DFT results

gaseous ReH3⁺, quartet, cation of: rhenium trihydride | ωB97M-V//ωB97X-D3(BJ) | ΔE_elec(sextet − quartet) 0.24 eV
gaseous RuS⁻, quartet, anion of: ruthenium monosulfide | r2SCAN-D4//ωB97X-D3(BJ) | ΔE_elec(sextet − quartet) 0.34 eV
gaseous VI⁻, quartet, anion of: vanadium monoiodide | B2GP-PLYP-D3(BJ)//ωB97X-D3(BJ) (remark: a ground state's spin is unsure) | ΔE_elec(sextet − quartet) 0.14 eV
gaseous CoOCl2, name: dichlorooxocobalt | PBE0-D3(BJ)//ωB97X-D3(BJ) | ΔE_elec(sextet − quartet) 0.29 eV
gaseous CoO(OH)2, name: dihydroxooxocobalt | PBE0-D3(BJ)//ωB97X-D3(BJ) | ΔE_elec(sextet − quartet) 0.43 eV
gaseous CoO(OH)⁺, quartet, cation of: hydroxooxocobalt | B2GP-PLYP-D3(BJ)//ωB97X-D3(BJ) (remark: a ground state's spin is unsure) | ΔE_elec(sextet − quartet) 0.03 eV
gaseous W(CO)(NH3)⁻, quartet, anion of: ammine(carbonyl)tungsten | B2GP-PLYP-D3(BJ)//ωB97X-D3(BJ) | ΔE_elec(sextet − quartet) 0.26 eV
gaseous W(PF3)2⁺, quartet, cation of: bis(trifluorophosphine)tungsten | r2SCAN-D4//ωB97X-D3(BJ) (remark: a ground state's spin is unsure) | ΔE_elec(sextet − quartet) 0.18 eV